[HSE06 ΔSCF on r2SCAN+rVV10 geometries] a-Si3N4 with 4.3 NH2 sites and 4.3 NH sites per nm² of surface, surface N atom (bonded to H and Si, and to C of the adsorbate; 0.4 Å below the adsorbate-free surface's top heavy atom) beside reacted butanal (inserted into a surface Si-N bond), adsorbed at an areal density of 0.86/nm² (remark: its lab check passed, but had no case like this; one small patch, and a learned potential made the glass; the surface is metastable, as it has a lower form; other products may be lower): binding energy Eb of the nitrogen 1s level with respect to the vacuum level of the surface without adsorbates (calibrated to one measured line) = 402.10 eV, EB(N 1s) − EB(substrate N 1s) = 1.03 eV
[HSE06 ΔSCF on r2SCAN+rVV10 geometries] α-quartz SiO2(0001) with a geminal silanol density of 9.7 nm⁻², N atom (in C8H26N4Sn; bonded to H, 2 C and Sn; donating an H bond to O) of reacted Sn(NMe2)4 (turned into C8H26N4Sn (with H2 from the slab, on O)), adsorbed at an areal density of 0.70/nm² (remark: its lab check passed, but had no case like this; other products may be lower): binding energy Eb of the nitrogen 1s level with respect to the vacuum level of the surface without adsorbates (calibrated to one measured line) = 405.57 eV